First-principles data

formula	symmetry	functional	result
LaCoNi₂	R3m	r2SCAN meta-GGA	mean atomic volume 17.6 A^3/atom
1T-GeI₂	-	r2SCAN+rVV10	density of states effective mass for electrons 0.42 m₀; effective density of states for electrons at T = 300 K 6.9e+18 cm⁻³; energy offset of the second conduction band from the first 0.39 eV; hole eff. mass 1.1 m₀; hole density-of-states effective mass 5.0 m₀; valence-band effective DOS at 300 K 2.8e+20 cm⁻³
In₂Nb₃F₉	C2/m	r2SCAN meta-GGA	average Bader charge of In 0.91 e; average Bader charge of Nb 1.67 e; average Bader charge of F -0.76 e
NdSe₂	P2₁/c	r2SCAN+rVV10	stiffness matrix element C44 64.5 GPa; stiffness matrix element C55 34.1 GPa; stiffness matrix element C66 35.4 GPa; stiffness matrix element C15 0.0 GPa; stiffness matrix element C25 1.7 GPa; stiffness matrix element C35 3.2 GPa